Simulation summary

formula, space group, system, functional, "anharmonicity σ, without zero-point motion, at 300 K by SCPH in a learned potential"
SrCu2O2, I41/amd, temperature: 300, "PET-MAD, anharmonic (SCPH), on a structure that the potential relaxed and DFT didn't", 0.25